La2O2(CN2) [P-3m1], (10-10) surface, ending in half a plane of CN2 over LaO, from the bulk band edges | DFT (r2SCAN) | electron affinity 1.64 eV
alpha-cristobalite GeO2, Ge-site Al (Al_Ge) | r2SCAN with HSE06 band edges (remark: further charges may be stable) | zero-phonon line for electron capture in charge state 0 3.07 eV | relaxation energy E_rel (electron capture, initial charge 0) 1.22 eV | mean phonon energy ħω for electron capture at q = 0 65 meV | HR factor S, lower limit (e⁻ capture, charge state 0) 18.7 | classical NMP barrier (e⁻ capture, initial charge state 0) 0.70 eV | peak photon energy emitted if electron capture by the 0 charge state is radiative 1.84 eV